{"compound": "As2 Cs3 Zr1", "space_group": "Ibam", "method": "r²SCAN+rVV10", "remark": "the magnetic order is undecided", "magnetic moment [μB/atom]": 0.00}
{"compound": "Cs2CoSiO5", "space_group": "R3m", "method": "r²SCAN+U", "largest local moment [μB]": 2.95, "magnetization [T]": 0.00, "energy gain of the FM state over the most stable alternative spin configuration [meV per magnetic atom]": -10}